Simulation summary

We ran optB88-vdW on NbCuZn$_2$ (Cmmm) and found that its mean density of states in a window of roughly ±0.4 eV centred on E$_F$ is 0.417 states/eV per atom.